The recoil ejection of SiF2 from the surface of F/Si(100) at a coverage of 10.2 nm⁻² (substrate initially bare with p(2×2) buckled dimers) (single 5.413 eV recoil event, entire SiF2 fragment knocked perpendicularly away from the surface, initially held by 2 Si–Si bonds with its Si atom 1.49 Å lower than the highest atom, lateral cell area 1.18 nm², 0 K) was studied in r2SCAN molecular dynamics, where its kinetic energy of the SiF2 along the normal (at 244.73 fs) equals 0.43 eV.